Within N12-SX, monoclinic ordered BaScAuTe1.5Se1.5 in Pm (remark: doubtful: it includes the strain energy of another functional's geometry) is found to have an energy of mixing from BaScAuTe3 and BaScAuSe3 in the P21/m structure of 55.23 meV/atom.